{"compound": "a shorted capacitor of polar (Pca21) Hf0.5Zr0.5O2 (001) between Mo(110) electrodes", "system": "8 cation planes thick, ordered alloy, bcc Mo strained to fit the film, abrupt single-domain model, polarization counted from cubic fluorite, with Ti in place of the metal of the electrode's first plane at its top interface, at the top electrode", "method": "PBEsol with a finer k-mesh on r2SCAN+rVV10 geometries", "remark": "the same calculation in r2SCAN+rVV10 missed its lab check; a band edge is near the Fermi level in r2SCAN+rVV10, so carriers may spill into the film; electrons in the film probably pin an interface's barrier; includes any change in the interface's bonding", "change in electron Schottky barrier height on polarization reversal (P away from minus toward the electrode) [eV]": 0.62}
{"compound": "α-cristobalite SiO2(101) with 4.9 single silanols per nm²", "system": "reaction OH* + phenol → OPh* + H2O (surface group's replacement), 1.63 nm² cell", "method": "transition-state theory on r2SCAN+rVV10", "remark": "not checked against measurements", "log10 of the number of barrier crossings per second per free site from the gas at 1 Torr and 100 °C": -7.0, "log10 of the number of barrier crossings per second per free site from the gas at 1 Torr and 200 °C": -5.6, "log10 of the number of barrier crossings per second per free site from the gas at 1 Torr and 300 °C": -4.6, "log10 of the number of barrier crossings per second per free site from the gas at 1 Torr and 400 °C": -3.9, "log10 k for the surface reaction of the adsorbed reactant (k in s⁻¹, 100 °C)": -6.7, "log10 k for the surface reaction of the adsorbed reactant (k in s⁻¹, 200 °C)": -2.7}